Crystal & Case & Functional & Remark & Result \\
\hline
surface step Al(CH$_{3}$)Cl(ads) → AlCl(ads) + CH$_{3}$(ads) on Al/Rh-terminated RhAl(110) with a preadsorbed Al(CH$_{3}$) coverage of 5.9 nm⁻² & periodic surface cell of 1.01 square nanometres & harmonic transition-state theory on rev-vdW-DF2 & this method missed its lab check on clean surfaces' barriers; the layer rearranges into a higher form than its reference, and a lower one may exist; a lower path, on which other bonds change too, may exist; only an estimate, as no saddle converged & lg(k$_{fwd}$/s⁻¹) at 200 °C -24.4; lg(k$_{fwd}$/s⁻¹) at 300 °C -17.9; lg(k$_{fwd}$/s⁻¹) at 400 °C -13.3; common logarithm of the rate constant of the back reaction in s⁻¹ per site, at 300 °C and unit coverages -7.4 \\
surface reaction AlH(CH$_{3}$)Cl* → AlHCl* + CH$_{3}$* on η2 CuAl(001) (Al/Cu termination, b < c < a setting) & - & harmonic transition-state theory on r²SCAN+rVV10//rev-vdW-DF2 & the same calculation in rev-vdW-DF2 missed its lab check on barriers & lg(k$_{fwd}$/s⁻¹) at 200 °C 3.0; lg(k$_{fwd}$/s⁻¹) at 300 °C 4.7; lg(k$_{fwd}$/s⁻¹) at 400 °C 5.9; common logarithm of the rate constant of the back reaction in s⁻¹ per site, at 300 °C and unit coverages 7.0; log10 of the reactive sticking coefficient at 300 °C 0.0 \\
surface reaction MoBr(ads) → Mo(ads) + Br(ads) on hexagonal MoSi$_{2}$(10$\bar{1}$1) with Si termination & - & harmonic transition-state theory on optB88-vdW//rev-vdW-DF2 & the same calculation in rev-vdW-DF2 missed its lab check on barriers; no saddle, and the path may rise further & lg(k$_{fwd}$/s⁻¹) at 200 °C 5.1; lg(k$_{fwd}$/s⁻¹) at 300 °C 6.4; lg(k$_{fwd}$/s⁻¹) at 400 °C 7.3 \\
decomposition of surface-bound MoO$_{2}$I$_{2}$ to surface-bound MoO$_{2}$I and I on Mo(110) with 7.1 coadsorbed CH$_{3}$ per nm² & periodic surface cell of 1.12 square nanometres & harmonic transition-state theory on r²SCAN+rVV10//rev-vdW-DF2 & the same calculation in rev-vdW-DF2 missed its lab check on clean surfaces' barriers; the barrier may be too high, as the path starts above the reactants' lowest state; the saddle has no imaginary mode on a rigid slab; DFT didn't follow the whole path; may be too fast, as any rise to the separated fragments isn't counted & lg(k$_{fwd}$/s⁻¹) at 200 °C 1.6; lg(k$_{fwd}$/s⁻¹) at 300 °C 3.4; lg(k$_{fwd}$/s⁻¹) at 400 °C 4.7; log10(reaction probability per collision from the gas) at 300 °C, site blocking by the layer ignored 0.0 \\
surface reaction SiI$_{2}$CH$_{2}$CHCH$_{2}$(a) → CH$_{2}$CHCH$_{2}$(a) + SiI$_{2}$(a) on NiSi(010) terminated by both Ni and Si atoms (cell with b < a < c) & - & harmonic transition-state theory on r²SCAN+rVV10//rev-vdW-DF2 & the same calculation in rev-vdW-DF2 missed its lab check on barriers; further bonds break past the saddle & lg(k$_{fwd}$/s⁻¹) at 200 °C -3.8; lg(k$_{fwd}$/s⁻¹) at 300 °C -0.7; lg(k$_{fwd}$/s⁻¹) at 400 °C 1.5; common logarithm of the rate constant of the back reaction in s⁻¹ per site, at 300 °C and unit coverages -1.8 \\
SiF$_{2}$CH$_{3}$* → SiFCH$_{3}$* + F* on the Si/Ti-terminated C54-TiSi$_{2}$(131) surface (lattice parameters a < b < c) & - & harmonic transition-state theory on r²SCAN+rVV10//rev-vdW-DF2 & the same calculation in rev-vdW-DF2 missed its lab check on barriers; a reactant or product has no intact minimum; further bonds break past the saddle & lg(k$_{fwd}$/s⁻¹) at 200 °C 12.0; lg(k$_{fwd}$/s⁻¹) at 300 °C 12.1; lg(k$_{fwd}$/s⁻¹) at 400 °C 12.2 \\
reaction Ru(cymene)(chd)* → Ru(cyclo[C(CH(CH3)2)CHCHC(CH2)CHCH])(chd)* + H* on Ru(0001) precovered with 7.5 O per nm² & 1.59 nm² cell, chd: 1,3-cyclohexadiene, cymene: p-cymene & harmonic transition-state theory on optB88-vdW//rev-vdW-DF2 & the same calculation in rev-vdW-DF2 missed its lab check on clean surfaces' barriers; includes a transfer of charge that depends on the cell, and is probably overstated; may be too fast, as any rise to the separated fragments isn't counted & lg(k$_{fwd}$/s⁻¹) at 200 °C 5.6; lg(k$_{fwd}$/s⁻¹) at 300 °C 6.8; lg(k$_{fwd}$/s⁻¹) at 400 °C 7.6 \\
reaction AlCpCl* → Al(Cp)* + Cl* on Al/Ru-terminated RuAl(110) & - & harmonic transition-state theory on optB88-vdW//rev-vdW-DF2 & the same calculation in rev-vdW-DF2 missed its lab check on barriers; an adsorbate's ring lies on the surface, and has nearly left its metal & lg(k$_{fwd}$/s⁻¹) at 200 °C 7.6; lg(k$_{fwd}$/s⁻¹) at 300 °C 8.4; lg(k$_{fwd}$/s⁻¹) at 400 °C 9.0; common logarithm of the rate constant of the back reaction in s⁻¹ per site, at 300 °C and unit coverages 12.7 \\
the reaction C2H4* → 2 CH2* on Co/Si-terminated CoSi2(110) & - & harmonic transition-state theory on RPBE//rev-vdW-DF2 & - & lg(k$_{fwd}$/s⁻¹) at 200 °C -1.5; lg(k$_{fwd}$/s⁻¹) at 300 °C 1.1; lg(k$_{fwd}$/s⁻¹) at 400 °C 2.9; common logarithm of the rate constant of the back reaction in s⁻¹ per site, at 300 °C and unit coverages 0.0; log10 of the reactive sticking coefficient at 300 °C -9.0 \\
the reaction HfI2* → HfI* + I* on Hf/N-terminated HfN(100) & - & harmonic transition-state theory on RPBE//rev-vdW-DF2 & the saddle has no imaginary mode on a rigid slab & lg(k$_{fwd}$/s⁻¹) at 200 °C 4.3; lg(k$_{fwd}$/s⁻¹) at 300 °C 5.7; lg(k$_{fwd}$/s⁻¹) at 400 °C 6.7; common logarithm of the rate constant of the back reaction in s⁻¹ per site, at 300 °C and unit coverages 9.8 \\
CF$_{3}$CCHC(CF$_{3}$)O(ads) → CF$_{3}$CCHC(CF$_{2}$)O(ads) + F(ads) on Al/Cu-terminated θ-CuAl$_{2}$(101) & - & harmonic transition-state theory on r²SCAN+rVV10//rev-vdW-DF2 & the same calculation in rev-vdW-DF2 missed its lab check on barriers & lg(k$_{fwd}$/s⁻¹) at 200 °C 11.0; lg(k$_{fwd}$/s⁻¹) at 300 °C 11.3; lg(k$_{fwd}$/s⁻¹) at 400 °C 11.5; common logarithm of the rate constant of the back reaction in s⁻¹ per site, at 300 °C and unit coverages -2.9 \\
reaction Ni(CH2CHCH2)(Cp)* + H* → Ni(Cp)* + CH3CHCH2* on Al/Ni-terminated NiAl(110) precovered with 10.7 H per nm² & periodic surface cell of 0.94 square nanometres & harmonic transition-state theory on r²SCAN+rVV10//rev-vdW-DF2 & the same calculation in rev-vdW-DF2 missed its lab check on clean surfaces' barriers; the path may rise further; only an estimate, as no saddle converged; may be too fast, as any rise to the separated fragments isn't counted & log10(k$_{f}$/s⁻¹) at 200 °C, per site at unit coverages 8.7; log10(k$_{f}$/s⁻¹) at 300 °C, per site at unit coverages 9.3; log10(k$_{f}$/s⁻¹) at 400 °C, per site at unit coverages 9.7 \\
reaction Ir(C2H4)2(acac)* → Ir(C2H4)(acac)* + C2H4* on Ir(100) & acac: acetylacetonate & harmonic transition-state theory on optB88-vdW//rev-vdW-DF2 & the same calculation in rev-vdW-DF2 missed its lab check on barriers; it probably has a faster way to split & lg(k$_{fwd}$/s⁻¹) at 200 °C 11.8; lg(k$_{fwd}$/s⁻¹) at 300 °C 12.1; lg(k$_{fwd}$/s⁻¹) at 400 °C 12.3; common logarithm of the rate constant of the back reaction in s⁻¹ per site, at 300 °C and unit coverages 0.9; log10 of the reactive sticking coefficient at 300 °C 0.0 \\
adsorbed CH$_{3}$CH(CH$_{3}$)OH → adsorbed CH$_{3}$C(CH$_{3}$)OH + adsorbed H on Rh(111) bearing 2.5 Me-amd ligands per nm² & 1.57 nm² cell, Me-amd: N,N'-dimethylacetamidinate & harmonic transition-state theory on rev-vdW-DF2 & this method missed its lab check on clean surfaces' barriers; may be too fast, as any rise to the separated fragments isn't counted & lg(k$_{fwd}$/s⁻¹) at 200 °C 2.6; lg(k$_{fwd}$/s⁻¹) at 300 °C 4.3; lg(k$_{fwd}$/s⁻¹) at 400 °C 5.6 \\
the reaction Si2Cl6* → SiCl2SiCl3* + Cl* on Si-terminated Mo5Si3(110) & - & harmonic transition-state theory on optB88-vdW//rev-vdW-DF2 & the same calculation in rev-vdW-DF2 missed its lab check on barriers & lg(k$_{fwd}$/s⁻¹) at 200 °C 8.9; lg(k$_{fwd}$/s⁻¹) at 300 °C 9.4; lg(k$_{fwd}$/s⁻¹) at 400 °C 9.8; common logarithm of the rate constant of the back reaction in s⁻¹ per site, at 300 °C and unit coverages -6.3; log10 of the reactive sticking coefficient at 300 °C -1.8 \\
surface step Si(CH$_{3}$)$_{2}$(N(C(CH$_{3}$)(NCH$_{3}$))(CH$_{3}$))* → Si(CH$_{3}$)$_{2}$* + Me-amd* on Co(0001) & Me-amd: N,N'-dimethylacetamidinate & harmonic transition-state theory on RPBE//rev-vdW-DF2 & - & lg(k$_{fwd}$/s⁻¹) at 200 °C 9.4; lg(k$_{fwd}$/s⁻¹) at 300 °C 10.1; lg(k$_{fwd}$/s⁻¹) at 400 °C 10.5; common logarithm of the rate constant of the back reaction in s⁻¹ per site, at 300 °C and unit coverages 6.5 \\
reaction CoCp(CO)2* → Co(cyclo[CCHCHCHCH])(CO)2* + H* on Co/Si-terminated CoSi(100) precovered with 1.9 (Cp) per nm² & periodic surface cell of 1.56 square nanometres & harmonic transition-state theory on optB88-vdW//rev-vdW-DF2 & the same calculation in rev-vdW-DF2 missed its lab check on clean surfaces' barriers; an adsorbed state may be short-lived; may be too fast, as any rise to the separated fragments isn't counted & lg(k$_{fwd}$/s⁻¹) at 200 °C 10.7; lg(k$_{fwd}$/s⁻¹) at 300 °C 11.2; lg(k$_{fwd}$/s⁻¹) at 400 °C 11.5 \\
elementary step MoF$_{6}$(ads) + Si(ads) → MoF$_{5}$(ads) + SiF(ads) on Si-terminated Mo$_{3}$Si(110) at a precoverage of 8.9 Si nm⁻² & periodic surface cell of 1.35 square nanometres & harmonic transition-state theory on RPBE//rev-vdW-DF2 & the barrier may be far too high, as the path may not begin at the reactant's lowest pose; the barrier may be too low, as DFT didn't follow the whole path; DFT didn't follow the whole path; may be too fast, as any rise to the separated fragments isn't counted & log10(k$_{f}$/s⁻¹) at 200 °C, per site at unit coverages -1.4; log10(k$_{f}$/s⁻¹) at 300 °C, per site at unit coverages 1.2; log10(k$_{f}$/s⁻¹) at 400 °C, per site at unit coverages 2.9 \\
the reaction Ta(CH3)3Cl2* → Ta(CH2)(CH3)2Cl2* + H* on Si-terminated TaSi2(10-12) precovered with 11.8 Si per nm² & 1.53 nm² cell & harmonic transition-state theory on optB88-vdW//rev-vdW-DF2 & the same calculation in rev-vdW-DF2 missed its lab check on clean surfaces' barriers; the surface itself rearranges; only an estimate, as no saddle converged; may be too fast, as any rise to the separated fragments isn't counted & lg(k$_{fwd}$/s⁻¹) at 200 °C -3.3; lg(k$_{fwd}$/s⁻¹) at 300 °C -0.7; lg(k$_{fwd}$/s⁻¹) at 400 °C 1.1; log10 of the reactive sticking coefficient at 300 °C -11.3 \\
reaction Sc(Me-amd)Cp2* → Sc(Me-amd)(Cp)* + (Cp)* on Al/Sc-terminated Al3Sc(111) precovered with 2.0 (Cp) per nm² & 2.03 nm² cell, Me-amd: N,N'-dimethylacetamidinate & harmonic transition-state theory on rev-vdW-DF2 & this method missed its lab check on clean surfaces' barriers; the path may rise further; only an estimate, as no saddle converged; may be too fast, as any rise to the separated fragments isn't counted & lg(k$_{fwd}$/s⁻¹) at 200 °C 4.7; lg(k$_{fwd}$/s⁻¹) at 300 °C 5.9; lg(k$_{fwd}$/s⁻¹) at 400 °C 6.8 \\